Simulation summary

1. hexagonal La2O3 in P-3m1, no. 164, Cu at the La position, charge -1, spin 1/2, about Cs symmetry, nucleus: La with 7 O at 2.36 to 2.82 Å, 4.03 Å from the atom with the most spin, mean of 2 alike: PBEsol on HSE06 geometries (remark: hardly checked against measurements for such a metal; the isotropic part lacks core polarization) isotropic part of the ¹³⁹La hyperfine tensor 11.8 MHz, lanthanum-139 axial hyperfine parameter b (with A∥ = a + 2b) 3.23 MHz
2. ZrSiO4 in I41/amd, F on O's site next to La on Zr's site, charge +1, spin 1/2, about C1 symmetry, nucleus: La with 7 O at 2.25 to 2.46 Å and 1 F at 2.41 Å, part of the defect, 4.87 Å from the atom with the most spin: PBEsol on HSE06 geometries (remark: the defect's images may have set the spin's place; the isotropic part lacks core polarization) isotropic part of the ¹³⁹La hyperfine tensor 3.86 MHz, lanthanum-139 axial hyperfine parameter b (with A∥ = a + 2b) 14.0 MHz
3. HfO4Zr in Pc, no. 7, complex of La at the Hf position and Ga at the Hf position, polar orthorhombic phase, Hf and Zr in alternate (001) planes, charge -1, spin 1/2, about C1 symmetry, nucleus: La with 8 O at 2.31 to 2.93 Å, part of the defect, 4.48 Å from the atom with the most spin: HSE (remark: this charge is never the stable one; the isotropic part lacks core polarization) isotropic part of the ¹³⁹La hyperfine tensor 81.5 MHz, lanthanum-139 axial hyperfine parameter b (with A∥ = a + 2b) 23.6 MHz
4. monoclinic O2Zr, complex of Ta at the Zr position and La at the Zr position, charge +1, spin 1/2, about C1 symmetry, nucleus: La with 7 O at 2.24 to 2.46 Å, part of the defect, 4.42 Å from the atom with the most spin: PBEsol on HSE06 geometries (remark: hardly checked against measurements for such a metal; a lower, rearranged state exists; the isotropic part lacks core polarization) isotropic part of the ¹³⁹La hyperfine tensor 61.8 MHz, lanthanum-139 axial hyperfine parameter b (with A∥ = a + 2b) 35.1 MHz